{"formula": "a-InGaZnO (In:Ga:Zn = 4:2:3)", "case": "metal with a share of the trapped electrons at an O vacancy holding one H (charge -1; with two electrons trapped on metals)", "xc": "HSE06 ΔSCF on r2SCAN geometries", "remark": "not checked against measurements; a learned potential made the glass; without the cell's charged background, about 0.2 eV higher per unit of positive charge; most sites may ionize in a larger cell; most sites are probably less stable than at charge +1", "mean shift in Zn 2p core-electron binding energy (ΔCEBE) across 5 sites where the atom is zinc, measured from that element's average in the defect-free film [eV]": -0.13, "ΔEB(Zn 2p) relative to the Zn average in the defect-free film (minimum of 5 Zn sites) [eV]": -0.43, "Zn 2p core-level shift (CLS) from the mean Zn 2p BE of the defect-free film, maximum across the 5 sites that are Zn [eV]": 0.13}
{"formula": "a-InGaZnO (In:Ga:Zn = 2:3:1)", "case": "O atom (bonded to 1 In and 2 Ga; 3.77 Å from the defect) at interstitial H (charge -1; as a hydroxyl; nearest metals Zn at 2.4 Å, Ga at 2.6 Å, In at 2.7 Å, In at 2.8 Å and Ga at 3.0 Å)", "xc": "LAK on r2SCAN geometries", "remark": "such values missed their lab check; a learned potential made the glass; it may ionize in a larger cell; metals trap two of the electrons, and in HSE06 such forms are almost never as stable as charge +1", "C_Q(¹⁷O) [MHz]": 5.02}